First-principles data

DFT-r2SCAN predicts that CaNiAs2 (space group Cmcm) has an average Bader volume per Ca atom of 13.7 Å³, an average Bader volume per Ni atom of 13.7 Å³ and an average Bader volume per As atom of 23.7 Å³.

r2SCAN+rVV10 gives orthorhombic Ba3LaSe4 (space group Cmmm) an average Bader volume per Ba atom of 28.2 Å³, an average Bader volume per La atom of 24.3 Å³ and an average Bader volume per Se atom of 39.8 Å³.

DFT-r2SCAN predicts that rhombohedral Sr6CaZr(BO3)6 (space group R-3) has an average Bader volume per Sr atom of 16.7 Å³, an average Bader volume per Ca atom of 11.8 Å³, an average Bader volume per Zr atom of 9.8 Å³, an average Bader volume per B atom of 1.6 Å³ and an average Bader volume per O atom of 15.4 Å³.

r2SCAN+rVV10 predicts that triclinic C15H10ClNO (space group P-1) has an average Bader volume per C atom of 10.4 Å³, an average Bader volume per H atom of 6.2 Å³, an average Bader volume per O atom of 13.3 Å³, an average Bader volume per N atom of 14.9 Å³ and an average Bader volume per Cl atom of 30.2 Å³.

DFT-r2SCAN predicts that rhombohedral Sc4Co2NiGa (space group R-3m) has an average Bader volume per Sc atom of 11.1 Å³, an average Bader volume per Co atom of 21.2 Å³, an average Bader volume per Ni atom of 21.8 Å³ and an average Bader volume per Ga atom of 23.6 Å³.

DFT-r2SCAN gives cubic NbO (space group Pm-3m) an average Bader volume per Nb atom of 13.7 Å³ and an average Bader volume per O atom of 11.4 Å³.

DFT-r2SCAN gives hexagonal DyZnIn (space group P63/mmc) an average Bader volume per Dy atom of 18.7 Å³, an average Bader volume per Zn atom of 20.4 Å³ and an average Bader volume per In atom of 28.0 Å³.

r2SCAN+rVV10 predicts that orthorhombic CeVSb3 (space group Pbcm) has an average Bader volume per Ce atom of 21.8 Å³, an average Bader volume per V atom of 12.6 Å³ and an average Bader volume per Sb atom of 30.4 Å³.

DFT-r2SCAN predicts that rhombohedral Ba2PtGaO6 (space group R-3m) has an average Bader volume per Ba atom of 21.9 Å³, an average Bader volume per Pt atom of 11.5 Å³, an average Bader volume per Ga atom of 6.9 Å³ and an average Bader volume per O atom of 12.3 Å³.

r2SCAN+rVV10 gives rhombohedral K5HCl4 (space group R-3m) an average Bader volume per K atom of 21.9 Å³, an average Bader volume per H atom of 24.0 Å³ and an average Bader volume per Cl atom of 38.7 Å³.

DFT-r2SCAN gives tetragonal Y2Pd3CuAl4 (space group P-4m2) an average Bader volume per Y atom of 16.2 Å³, an average Bader volume per Pd atom of 30.3 Å³, an average Bader volume per Cu atom of 20.4 Å³ and an average Bader volume per Al atom of 9.6 Å³.

DFT-r2SCAN predicts that rhombohedral Y2Fe17C3 (space group R-3m) has an average Bader volume per Y atom of 14.1 Å³, an average Bader volume per Fe atom of 12.6 Å³ and an average Bader volume per C atom of 10.8 Å³.